{"compound": "titanium indium carbide (Ti₂InC)", "space_group": "P6₃/mmc, #194", "method": "r2SCAN", "volume [Å³ per atom]": 15}
{"compound": "Gd-Zn compound Gd₆Zn₂₃", "space_group": "Fm3̄m, #225", "method": "r2SCAN", "largest atomic moment [μB]": 7.19, "magnetisation [T]": 0.00, "size of the spin polarisation at Fermi level [%]": 0.00, "lead of parallel spins over the best other order [meV per magnetic atom]": -30}
{"compound": "Ce-Cu-Al compound CeCu₄Al₈", "space_group": "I4/mmm, #139", "method": "r2SCAN+rVV10", "elongation of the equilibrium shape": 1.04, "flatness of the equilibrium shape": 1, "share of the equilibrium shape on its main form of face [%]": 31, "mean surface energy of the equilibrium shape [J/m²]": 1.43, "formation energy of a 5 nm particle [eV per atom]": -0.159, "sphericity of the equilibrium shape": 0.96}
{"compound": "Pd-Pt compound PdPt₇", "space_group": "Fm3̄m, #225", "system": "(110) surface plane", "method": "r2SCAN", "surface energy [J/m²]": 1.9}
{"compound": "Os-Al compound OsAl₆", "space_group": "Cmcm, #63", "method": "r2SCAN", "volume [Å³ per atom]": 16}
{"compound": "cesium cadmium telluride (Cs₂CdTe₂)", "space_group": "Ibam, #72", "method": "r2SCANh", "calculated band gap [eV]": 2.9}
{"compound": "(110)-oriented Sc₃SbS surface", "space_group": "Pnma, #62", "method": "r2SCAN+rVV10", "work function [eV]": 3.4}
{"compound": "calcium aluminum molybdenum oxide (Ca₇AlMo₈O₃₂)", "space_group": "P1, #1", "method": "r2SCAN", "density [g/cm³]": 4.32, "energy above competing phases [meV/atom]": 63, "cohesive energy [eV/atom]": 5.88}
{"compound": "Cr2Rh3", "space_group": "Cmcm", "method": "r2SCAN+rVV10", "largest atomic moment [μB]": 2.62, "magnetisation [T]": 0.00, "size of the spin polarisation at Fermi level [%]": 0.00, "lead of parallel spins over the best other order [meV per magnetic atom]": -218}
{"compound": "ScIn3S6", "space_group": "I41/amd", "system": "(001) surface", "method": "r2SCAN+rVV10", "semilocal ionisation energy [eV]": 6.30, "semilocal electron affinity [eV]": 5.03}
{"compound": "copper tantalum sulfide (CuTa₂S₄)", "space_group": "P3m1, #156", "method": "r2SCAN", "magnetic moment [μB per atom]": 0.0}
{"compound": "hafnium niobium boride (HfNbB₂)", "space_group": "Amm2, #38", "method": "LDA", "volume [Å³ per atom]": 12}
{"compound": "(110)-oriented ordered Mg₀.₇₅Cd₀.₂₅Se surface", "space_group": "P4̄3m, #215", "method": "r2SCAN", "surface energy [J/m²]": 0.5}
{"compound": "Tb-Zr-Al compound Tb₂ZrAl₉", "space_group": "P4/mmm, #123", "system": "(113) surface plane", "method": "r2SCAN", "work function [eV]": 4.1}
{"compound": "barium indium oxide (Ba₄In₆O₁₃)", "space_group": "Iba2, #45", "method": "DD-RSH-CAM", "calculated band gap by DD-RSH-CAM [eV]": 2.62}
{"compound": "titanium tin oxide (TiSnO₄)", "space_group": "Pmn2₁, #31", "method": "HSE06", "calculated band gap [eV]": 3.5}
{"compound": "silver copper aluminum telluride (AgCuAl₂Te₄)", "space_group": "I4̄, #82", "method": "HSE06", "calculated least direct gap [eV]": 2.07}
{"compound": "manganese cobalt silicide (Mn₃Co₈Si₅)", "space_group": "Pm3̄m, #221", "system": "(110) surface plane", "method": "r2SCAN", "surface energy [J/m²]": 2.2}
{"compound": "beta-TeO₃", "method": "HSE06", "calculated least direct gap [eV]": 3.02, "density [g/cm³]": 6.32, "energy above competing phases [meV/atom]": -15, "measured": "density 5.07 g/cm³"}
{"compound": "Sr8Fe3N8", "space_group": "C2/m", "system": "(110) surface", "method": "r2SCAN", "work function [eV]": 2.2}
{"compound": "cubic MgZrF₆", "method": "r2SCAN0", "magnetic moment [μB per atom]": 0.0}
{"compound": "CoV₁₆Si₇O₅₆", "space_group": "R3̄, #148", "method": "r2SCAN", "volume [Å³ per atom]": 13}
{"compound": "platinum zinc phosphide (Pt₅ZnP)", "space_group": "P4/mmm, #123", "system": "(111) surface plane", "method": "r2SCAN", "surface energy [J/m²]": 1.7}
{"compound": "strontium zirconium oxide (SrZrO₃)", "space_group": "Pnma, #62", "method": "a search for hops corrected in HSE06 (with a learned potential, which alone relaxed some or all structures)", "remark": "here with no correction for the supercell's size", "migration barrier for interstitial Cu along the easiest path, by HSE06 [eV]": 0.8}